Formula	Symmetry	System	Functional	Remark	Result
decomposition of MoO2Cl2* to MoO2Cl* + Cl* over silicon-terminated tetragonal MoSi2(112) with preadsorbed oxygen (7.3 atoms/nm²)	-	periodic surface cell of 1.24 square nanometres	optB88-vdW//rev-vdW-DF2	the same calculation in rev-vdW-DF2 missed its lab check on clean surfaces' barriers; the surface itself rearranges; an adsorbed state may be short-lived; it may split as it lands; the layer has a lower arrangement that the search missed; may include a further rebuilding of the surface	transition-state energy relative to the adsorbed reactant 0.15 eV
magnesium-doped Hf0.5Zr0.5O2, antipolar orthorhombic phase (Pbca), 3.12% of cation sites doped, 1.56% of oxygen sites vacant as compensation	-	zero external stress, random alloy modelled by one Zr16Hf15MgO63 SQS	PBEsol	not checked against measurements	shortest axis of the pseudocubic unit cell 5.005 Å; second-longest pseudocubic lattice parameter 5.071 Å; longest cell edge in the pseudocubic setting 5.226 Å
oxygen vacancy in amorphous indium–gallium–zinc oxide (In:Ga:Zn atomic ratio 4:1:1)	-	simulation cell of 174 atoms, sample ID 6	HISS + transition-state theory with r2SCAN prefactors	a learned potential made the glass; not checked against measurements	log₁₀(D / cm² s⁻¹) at 200 °C for EF = E_CBM, including trapping at q = 0 -16.2; log₁₀(D / cm² s⁻¹) at 300 °C for EF = E_CBM, including trapping at q = 0 -13.4; log₁₀(D / cm² s⁻¹) at 400 °C for EF = E_CBM, including trapping at q = 0 -11.5
zinc-blende GaAs	F-43m	N on As's site next to Si on Ga's site, charge -1, atom: N with 1 Si at 1.72 Å and 2 Ga at 1.96 to 1.97 Å, part of the defect	PBEsol ΔSCF on r2SCAN geometries	such values missed their lab check; one k-point can split like atoms by about 0.3 eV	ΔEB(N 1s) relative to N_As (q = 0) -1.07 eV